Calculated properties

Formula, Case, Theory, Remark, Stable charge state for E_F from E_V to E_C in GaN [e]
C_N near the Si3N4/GaN polar-face interfaces, "interface 2 (Si3N4 on N-polar GaN(000-1)), 6.0 Å into the GaN", r2SCAN, one site in one model; shallow levels aren't counted, -1
Al on Ga's site near the interface of pseudomorphic Al0.25Ga0.75N on GaN(0001), "1.0 Å into the GaN from interface 1, the Ga face, (0001), of GaN against Al0.25Ga0.75N, at a site bonded to 4 N", HISS, one site in one model; shallow levels aren't counted, 0.00